DFT results

Task: estimate the r2SCAN+rVV10 result for HgAuSI in Pccm.
Answer: magnetic moment per atom 0.00 Bohr magnetons per atom

Q: What does r²SCAN give for monoclinic Mn3Fe2Se6 in C2, #5?
A: The volume is 24.6 A^3/atom.

Task: estimate the GGA-PBE result for orthorhombic FeCoB in Fmmm, #69.
Answer: highest magnetic moment on any atom 1.90 μ_B, Js 1.30 T, magnitude of the spin polarization at the Fermi level 20 % and energy by which FM order is favored over the best competing order 68 meV per magnetic atom

Task: estimate the GGA-PBE result for tetragonal VCr6Al in P4/mmm, #123.
Answer: theoretical density 6.54 g/cc, decomposition energy (negative if stable) 71 meV/atom, atomisation energy per atom 4.20 eV/atom and Fermi-level density of states 0.74 per eV per atom

Q: What does HSE give for monoclinic TlSbTeSe in P2_1/m, #11?
A: The calculated energy gap is 0.73 eV.

Q: What does GGA-PBE give for cubic ScPt2In in Fm-3m, #225?
A: The shear modulus μ is 26 GPa and the modulus of elasticity is 74 GPa.

Task: estimate the r²SCAN result for A-site-ordered perovskite CaCu3Fe4O12 in Im-3, #204.
Answer: highest magnetic moment on any atom 3.14 μ_B, Js 0.80 T, magnitude of the spin polarization at the Fermi level 70 % and energy by which FM order is favored over the best competing order 51 meV per magnetic atom

Q: What does r²SCAN give for orthorhombic CsRbO in Pmn2_1, #31?
A: The magnetic moment per atom is 0.00 Bohr magnetons per atom.

Task: estimate the HSE result for tetragonal CsScS2 in I-42d, #122.
Answer: calculated energy gap 3.95 eV

Q: What does r²SCAN give for Ca2CoOsSi2 in P-4m2?
A: The volume is 19.2 A^3/atom.

Task: estimate the r²SCAN result for hexagonal Ti2SnB2 in P-6m2, #187.
Answer: bulk elastic modulus 166 GPa

Q: What does DFT-LDA give for Gd2Mg3Tl3 in Fmmm?
A: The volume is 23.5 A^3/atom.